DFT results

* Fr5AmO6 in C2/m: DFT-r2SCAN average Bader charge of Fr 0.84 e, average Bader charge of Am 2.54 e, average Bader charge of O -1.12 e